First-principles data

low-density a-InGaZnO₄ (ρ = 5.24 g/cm³), O atom (bonded to 1 Ga and 2 Zn at 1.90 to 1.96 Å), sample 6, generated by quenching, no defect introduced by r²SCAN (remark: such values missed their lab check; a learned potential made the glass) → quadrupole coupling C_Q of ¹⁷O -2.83 MHz, field-gradient asymmetry η 0.85